First-principles data

* BaAl3Ge in I4mm: r²SCAN unscreened plasma frequency 4.28 eV, √⟨v_F²⟩ 6.09 ×10⁵ m/s, ρ_0λ product 18.6 ×10⁻¹⁶ Ω m², minimum plasma frequency 3.10 eV, largest intraband plasma frequency 4.77 eV, product of resistivity and electron mean free path along the most favourable axis 16.0 ×10⁻¹⁶ Ω m²
* Pt5Cu4Zn in P4/mmm: r²SCAN unscreened plasma frequency 6.63 eV, √⟨v_F²⟩ 6.60 ×10⁵ m/s, ρ_0λ product 8.33 ×10⁻¹⁶ Ω m², minimum plasma frequency 5.77 eV, largest intraband plasma frequency 7.02 eV, product of resistivity and electron mean free path along the most favourable axis 7.07 ×10⁻¹⁶ Ω m²
* Ca3Pd3Cu in Cmcm: r²SCAN unscreened plasma frequency 3.71 eV, √⟨v_F²⟩ 5.38 ×10⁵ m/s, ρ_0λ product 20.1 ×10⁻¹⁶ Ω m², minimum plasma frequency 3.62 eV, largest intraband plasma frequency 3.77 eV, product of resistivity and electron mean free path along the most favourable axis 19.1 ×10⁻¹⁶ Ω m²
* Fe2Rh5Pt5 in C2/m: r²SCAN unscreened plasma frequency 3.24 eV, √⟨v_F²⟩ 2.56 ×10⁵ m/s, ρ_0λ product 13.0 ×10⁻¹⁶ Ω m², minimum plasma frequency 2.61 eV, largest intraband plasma frequency 3.68 eV, product of resistivity and electron mean free path along the most favourable axis 10.2 ×10⁻¹⁶ Ω m²
* Hf2Rh6B in Fm-3m: r²SCAN unscreened plasma frequency 4.66 eV, √⟨v_F²⟩ 4.36 ×10⁵ m/s, ρ_0λ product 10.7 ×10⁻¹⁶ Ω m²
* BaCaSi2 in Amm2: r²SCAN unscreened plasma frequency 2.43 eV, √⟨v_F²⟩ 4.66 ×10⁵ m/s, ρ_0λ product 40.3 ×10⁻¹⁶ Ω m², minimum plasma frequency 1.50 eV, largest intraband plasma frequency 3.19 eV, product of resistivity and electron mean free path along the most favourable axis 27.4 ×10⁻¹⁶ Ω m²
* Nb2Rh3Ir3 in Pmmm: r²SCAN unscreened plasma frequency 5.47 eV, √⟨v_F²⟩ 6.66 ×10⁵ m/s, ρ_0λ product 11.6 ×10⁻¹⁶ Ω m², minimum plasma frequency 5.13 eV, largest intraband plasma frequency 5.68 eV, product of resistivity and electron mean free path along the most favourable axis 10.7 ×10⁻¹⁶ Ω m²
* Ca2La3Sn4 in P21/c: r²SCAN unscreened plasma frequency 1.11 eV, √⟨v_F²⟩ 1.75 ×10⁵ m/s, ρ_0λ product 77.0 ×10⁻¹⁶ Ω m², minimum plasma frequency 0.84 eV, largest intraband plasma frequency 1.26 eV, product of resistivity and electron mean free path along the most favourable axis 62.9 ×10⁻¹⁶ Ω m²